Calculated properties

DFT-r2SCAN gives the (110) surface of Ti3Sn2O10 (Cmm2) a surface energy per unit area of 1.11 J m⁻².

DFT-r2SCAN gives the (10-14) surface of Ba3Ga5 (P63/mmc) a surface energy per unit area of 0.59 J m⁻².

DFT-r2SCAN predicts that Nb₂Sr₃O₇ (001) (I4/mmm, No. 139) has a surface energy per unit area of 0.85 J m⁻².

DFT-r2SCAN gives Zr₂C (011̄3) (P3̄m1, No. 164) a surface energy per unit area of 1.74 J m⁻².

DFT-r2SCAN gives FeMnSi₂ (102) (P2₁, No. 4) a surface energy per unit area of 1.91 J m⁻².

DFT-r2SCAN predicts that Sc₂MgO₄ (311) (Fd3̄m, No. 227) has a surface energy per unit area of 1.63 J m⁻².

DFT-r2SCAN predicts that ZnPdMg (021) (Cmcm, No. 63) has a surface energy per unit area of 1.12 J m⁻².

DFT-r2SCAN gives Pt₄YCaSi₄ (112) (P4mm, No. 99) a surface energy per unit area of 1.24 J m⁻².

DFT-r2SCAN gives Ir₃Th (221) (Pm3̄m, No. 221) a surface energy per unit area of 1.65 J m⁻².

DFT-r2SCAN gives the (041) surface of Y3Cu5 (Cmcm) a surface energy per unit area of 1.23 J m⁻².

r2SCAN+rVV10 gives MgLa₃O (100) (Pm3̄m, No. 221) a surface energy per unit area of 0.99 J m⁻².

DFT-r2SCAN predicts that L12 Fe₃Ge (110) has a surface energy per unit area of 2.06 J m⁻².

r2SCAN+rVV10 gives Ga₂Co₃Ge₂ (011̄2) (R3̄m, No. 166) (NSP calculation) a surface energy per unit area of 1.64 J m⁻².

DFT-r2SCAN gives double perovskite IrCoLa₂O₆ (011) a surface energy per unit area of 1.34 J m⁻².

DFT-r2SCAN predicts that the (10-14) surface of Li3YNi8 (R3m) has a surface energy per unit area of 1.70 J m⁻².

DFT-r2SCAN gives CdPr₃N (210) (Pm3̄m, No. 221) (remark: perhaps lowered by a distortion) a surface energy per unit area of 1.04 J m⁻².